Ta2PtCu3 in R-3m (on the lattice of Ta2PtAl3) was studied in hybrid DFT (HSE06) (remark: without LO-TO splitting), where its maximum zone-center phonon frequency (no LO-TO splitting) equals 305 cm⁻¹.